First-principles data

* SnSi5N8 in F-43m: RPA@r2SCAN formation energy -0.80 eV/atom
* Cu4In3Bi in C2/c: PET-MAD-S 1.6 (machine-learned potential) formation energy 0.04 eV/atom
* VTiAs2 in Pmc21: optB86b-vdW (remark: doubtful: it includes the strain energy of another functional's geometry) formation energy -0.68 eV/atom
* TlCaSbCl6 in P312: PET-OMat-S (machine-learned potential) formation energy -1.62 eV/atom
* Ba5Hf4Te13 in I4/mmm: PBEsol formation energy -1.12 eV/atom
* Ag2Cu4Al in R3m: r²SCAN formation energy 0.07 eV/atom
* B2 TiIr: r²SCAN formation energy -0.86 eV/atom
* Zr2AuAg in Pmma: r²SCAN formation energy -0.38 eV/atom
* ordered Mg0.2Cd0.4Zn0.4O in P1: GAM (remark: doubtful: it includes the strain energy of another functional's geometry) formation energy -1.29 eV/atom
* SrHfN2O8 in P-3: LDA (remark: doubtful: it includes the strain energy of another functional's geometry) formation energy -1.85 eV/atom
* RuSn2 in Fm-3m: PBEsol formation energy -0.07 eV/atom
* MgPd3Cu2 in P-3m1: r²SCAN formation energy -0.39 eV/atom
* Rb2FeF5 in P4/mmm: mBEEF (remark: doubtful: it includes the strain energy of another functional's geometry) formation energy -2.86 eV/atom
* BaAgAlGa2 in Imm2: SevenNet-l3i5 (machine-learned potential) formation energy -0.38 eV/atom
* BaAl2ZrO6 in P4/mmm: PBEsol formation energy -2.94 eV/atom
* TaWV2C4 in C2/m: PBEsol formation energy -0.39 eV/atom
* ordered Zn0.75Hg0.25S0.75Se0.25 in Amm2: PBEsol formation energy -0.63 eV/atom
* Al2PbZrO6 in R3, R3 ordering, 23% unlike pairs: SevenNet-l3i5 (machine-learned potential) formation energy -2.52 eV/atom
* Cd3Y4Fe2 in P2/m: HSE06 (remark: doubtful: it relaxed to a cell whose proportions differ from the given one's by over 8%) formation energy -0.18 eV/atom
* NbMo2Si3C6 in P3m1: PBEsol formation energy 0.10 eV/atom
* Ga4N2AsSb in P3m1: WC (remark: doubtful: it includes the strain energy of another functional's geometry) formation energy -0.07 eV/atom
* ordered Hf0.5Zr0.5SnAs in I-4m2: r²SCAN formation energy -0.56 eV/atom
* CuTlTe2 in P-4m2: PBEsol formation energy -0.07 eV/atom [lab value: CuTlTe2 (phase not stated): formation enthalpy -72.6 kJ/mol, or -0.188 eV/atom (298 K, EMF)]
* Ca2AuO2Cl in R-3m: r²SCAN formation energy -2.36 eV/atom
* NiPtOCl2 in C2/c: r²SCAN formation energy -0.64 eV/atom
* Sr2PdAg in P4/mmm: PET-MAD-S 1.6 (machine-learned potential) formation energy -0.41 eV/atom
* ordered CsMg0.5Zn0.5AgS2 in C222: HSE06 formation energy -1.00 eV/atom
* LaAuGe in P63/mmc: MACE-MPA-0 (machine-learned potential) formation energy -0.89 eV/atom
* IrPd2NiSi4 in Pm: PBEsol formation energy -0.63 eV/atom
* CrRuP in Pnma: SevenNet-l3i5 (machine-learned potential) formation energy -0.44 eV/atom
* RbGeCl3 in Pmn21: r²SCAN formation energy -1.41 eV/atom
* In3Ga4AlP8 in Pm: r²SCAN formation energy -0.45 eV/atom